DFT results

Formula  System  Functional  Remark  Static dielectric constant ε0 in the a direction  Static κ along the b axis  Static permittivity εc
GeO2 in the rutile structure  stress-free, space group P42/mnm, the ideal rutile cell's axes a ≤ b, single domain at 0 K and fixed strain  r2SCAN+rVV10 with its own Born charges and ε∞  this method missed its lab check  13.6  13.6  10.2
perovskite-structured SrSnO3  equilibrium Pnma lattice, pseudocubic a, b, c from shortest to longest, single domain under constant strain at 0 K  DFT (PBEsol)  -  18.0  16.7  16.7